DFT results

At the r2SCAN ΔSCF on r2SCAN+rVV10 geometries level, a surface Hf atom (bonded to 6 O, and to Br of the adsorbate; 1.3 Å below the adsorbate-free surface's top heavy atom; one of 2 alike) beside reacted Br2 (split into Br (on Hf) and Br (on O)) on bare m-HfO₂(1̄11) surface (coverage 0.76 per nm²) (remark: its lab check passed, but had no case like this; its calibration, in a metal, may not carry over; other products may be lower; less sure for a transition metal in a compound) shows a Hf 4f7/2 binding energy (referenced to the vacuum level of the adsorbate-free surface, calibrated to one measured line) of 21.67 eV.
According to RPBE on r2SCAN+rVV10 geometries, a single Ta adatom on free-standing pristine monolayer 1H-MoS₂ under 4% biaxial tensile strain (remark: not checked against measurements; a trap on the path costs more to leave; the highest hop lies on one face, not in the crossing; assumes that the spin changes freely) has a penetration barrier through the sheet from the landing site of 1.03 eV.
At the TASK level, a Ge vacancy near the interface of SiO2 on Si0.75Ge0.25(110) strained to Si (2.8 Å into the Si0.75Ge0.25 from interface 1, at a site bonded to 4 Si) (remark: one site in one model; one charge is only metastable; the defect moves or rebonds away from this site; a nearby site is lower; a lower state of another sort isn't counted; the same calculation in HSE06 missed its lab check) shows an energy of the +2/+1 transition level relative to the valence-band edge of Si₀.₇₅Ge₀.₂₅ of -0.16 eV.
At the r2SCAN+rVV10 level, a shorted capacitor of polar (Pca21) Hf0.5Zr0.5O2 (001) between Ti-ended TiN(111) electrodes (8 cation planes thick, ordered alloy, rock-salt TiN strained to fit the film, abrupt single-domain model, polarization counted from cubic fluorite, with W in place of all the outermost cations and 1 O added for each outermost cation at its top interface, polarized away from the top interface, planes counted from the interface that the polarization points away from) (remark: not checked against measurements; the film became distorted at an interface) shows an out-of-plane polar shift between the cation and anion sublattices at cation layer 7 of 0.13 Å.
At the HSE06 ΔSCF on r2SCAN+rVV10 geometries level, an Al atom (bonded to 3 C, and to O of the surface) of intact adsorbed Al2Me6 on hydroxylated α-Al2O3(0001), with 15.3 bridging OH per nm² (coverage 0.73 per nm²) (remark: its lab check passed, but had no case like this; partly dissociated, with a bond stretched by over 18%) shows an Al 2p3/2 core-level shift with respect to the substrate line of -0.31 eV.
According to HISS, near-interfacial O_i defect in an a-Al₂O₃/a-InGaZnO₄ stack (0.9 Å into the amorphous Al2O3 from interface 2, bonded to 2 O at charge +2, bonded to 3 Al at charge -2) (remark: one site in one model; not converged with the cell's size; the same calculation in HSE06 missed its lab check) has a defect level (0/-2) above EV of a-InGaZnO₄ of 2.83 eV.
At the r2SCAN+rVV10 on rescaled PBEsol geometries level, cubic Co (111) in Fm3̄m (unreconstructed) (remark: not checked against measurements) shows a workfunction of 5.2 eV. Experimentally, Co (fcc, Fm-3m) has a work function of 5 eV.
According to rev-vdW-DF2, atomic Cl on the Sc-terminated ScSi(010) surface (axes c < a < b, 1.7 Cl atoms/nm², most stable site) (remark: this method missed its lab check on pure metals) has an E_ads (Cl, ref. HCl − ½ H₂ gas), negative if exothermic of -2.47 eV.